Task: estimate the DFT (PBE) result for HfMoP2 (space group Imm2, no. 44) (-0.8% uniaxial strain along [001]).
Answer: atomic volume 16.1 A^3/atom

Q: What does PBE+D3(BJ) give for ordered ReS1.5Te0.5 (space group P3m1, no. 156)?
A: The net spin moment is 0.07 μ_B/atom.

Task: estimate the r2SCAN+rVV10 result for RbKAl2Br8 (space group Cmmm).
Answer: atomic volume 31.8 A^3/atom

Q: What does DFT (r2SCAN) give for Zr5C2N3 (space group R-3m, no. 166) (+3% biaxial strain in the (0001) plane)?
A: The lattice strain Δd/d_0 of the (0001) planes is -1.723 %.

Q: What does PET-OMat-S (machine-learned potential) give for Ni4AgZn5 (space group P4/mmm, no. 123) (+0.75% uniaxial strain along [110])?
A: The E_strain is 0.230 meV atom⁻¹ and the applied uniaxial stress (σ > 0 for tension) is 0.725 GPa.

Task: estimate the PET-MAD-S 1.6 (machine-learned potential) result for PdTe2 (space group P-3m1) (at 1 GPa).
Answer: enthalpy relative to the pyrite phase -58.72 meV atom⁻¹

Task: estimate the DFT (PBE) result for Zn2GaAl3O8 (space group Cm, no. 8).
Answer: atomic volume 10.4 A^3/atom

Task: estimate the DFT (PBE) result for RuWMo2 (space group Fm-3m, no. 225) (on the lattice of NbWMo2).
Answer: average nearest-neighbor distance ⟨d_NN⟩ 2.769 angstrom and ⟨d⟩ from the Ru site to its 8 NNs 2.769 angstrom